First-principles data

Crystal & Space group & System & Theory & Remark & Result \\
\hline
Au2Cu & Cmcm, #63 & - & DFT-PBEsol & doubtful & b lattice parameter 12.18 Å; c-axis length 4.111 Å \\
Ca2Al4SnGe & Cmmm & - & DFT (r2SCAN) & doubtful & b lattice parameter 9.041 Å \\
SnSeS & I212121 & 1 + 1 superlattice & hybrid DFT (HSE06) & doubtful: two programs disagree under PBEsol & b lattice parameter 6.265 Å \\